First-principles data

the reaction Ni(acac)* + H* → Ni* + Hacac* on Al/Ni-terminated NiAl(110), Hacac: acetylacetone (enol), acac: acetylacetonate by rev-vdW-DF2 (remark: the saddle is only one stage's, and another may be higher; DFT didn't follow the whole path) => Ni-O distance in the transition state (breaking bond) 2.02 Å, O-H distance in the transition state (forming bond) 1.22 Å, magnitude of the transition state's imaginary frequency (rigid slab) 1249 cm-1, net Bader charge on the adsorbate in the transition state -1.12 e, zero-point correction to the forward barrier -0.09 eV
reaction NiO(dmap)* → NiO* + dmap* on Ni(111), dmap: 1-dimethylamino-2-propoxide by rev-vdW-DF2 (remark: the saddle has no imaginary mode on a rigid slab; DFT didn't follow the whole path) => Ni-O distance in the transition state (breaking bond) 3.01 Å, net Bader charge on the adsorbate in the transition state -1.08 e, zero-point correction to the forward barrier -0.04 eV